Simulation summary

According to r²SCAN, orthorhombic BiLi2Rb4Sb (space group Amm2) (+3% strain along [001], no Poisson relaxation) has an energy relative to the unstrained cell of 2.522 meV/atom and a uniaxial stress, positive in tension of 0.645 GPa.
At the r²SCAN level, tetragonal CaSrS2 (space group P4/mmm) (under biaxial strain of +3% in the (001) plane) shows an energy relative to the unstrained cell of 17.41 meV/atom and a mean in-plane stress, positive in tension of 3.485 GPa.
At the r²SCAN level, orthorhombic LiScBaSSe2 (space group Cmcm) (+2% (100) biaxial strain, out-of-plane dimension fixed) shows an energy relative to the unstrained cell of 7.101 meV/atom and a mean in-plane stress, positive in tension of 2.305 GPa.
At the PBEsol level, orthorhombic Sn2CN4 (space group Aea2) (uniaxial [001] strain of +1.2%) shows an energy relative to the unstrained cell of 0.661 meV/atom and a uniaxial stress, positive in tension of 0.937 GPa.
According to MS0, rhombohedral SnGeSSe (space group R3m) (under biaxial strain of +4.5% in the (0001) plane) has an energy relative to the unstrained cell of 24.64 meV/atom and a mean in-plane stress, positive in tension of 3.769 GPa.
At the GAM level, orthorhombic Ga2InN3 (space group Imm2) (under biaxial strain of +1% in the (100) plane) shows an energy relative to the unstrained cell of 2.373 meV/atom and a mean in-plane stress, positive in tension of 3.004 GPa.
According to PBEsol, CsRbNaAlH6 (space group F-43m) (-1% biaxial strain in the (001) plane) has an energy relative to the unstrained cell of 0.471 meV/atom and a mean in-plane stress, positive in tension of -0.527 GPa.
At the PET-OMat-S (machine-learned potential) level, pyrochlore calcium pyrotantalate (uniaxial [111] strain of -3%) shows an energy relative to the unstrained cell of 9.859 meV/atom and a uniaxial stress, positive in tension of -7.914 GPa.
At the PET-MAD-S 1.6 (machine-learned potential) level, cristobalite-type boron arsenate (under biaxial strain of +1.2% in the (110) plane) shows an energy relative to the unstrained cell of 1.399 meV/atom and a mean in-plane stress, positive in tension of 1.599 GPa.
At the WC level, monoclinic lanthanum niobate (uniaxial [001] strain of +1.6%) shows an energy relative to the unstrained cell of 1.625 meV/atom and a uniaxial stress, positive in tension of 2.346 GPa.
At the r²SCAN level, hexagonal CdCaAsH (space group P63mc) (uniaxial [11-20] strain of +1.5%) shows an energy relative to the unstrained cell of 1.167 meV/atom and a uniaxial stress, positive in tension of 1.230 GPa.
According to PBEsol, orthorhombic Sc2S2Te (space group Immm) (under biaxial strain of +4.5% in the (100) plane) has an energy relative to the unstrained cell of 34.15 meV/atom and a mean in-plane stress, positive in tension of 4.604 GPa.